DFT results

Within DFT-PBE, K6ZnTe4 (P6_3mc) is found to have a static dielectric constant of 8.3.